Computed values

With GGA-PBEsol, we obtain for a 4-atom Cu cluster on θ-TaN(0001), with a full layer of NH in the places of the next N (lowest flat-lying form) (remark: the flat form may be barely stable, or a saddle; an idealized termination) a minimum Cu-Cu interatomic distance in the cluster of 2.45 Å, a shortest adsorbate–H(surface) distance of 1.80 Å, a total Bader charge of the cluster of 1.04 e, a net Hirshfeld spin moment of the cluster of 0.0 μ_B and an E_adh (vs. isolated cluster at its as-adsorbed geometry, positive if bound) of 2.09 eV.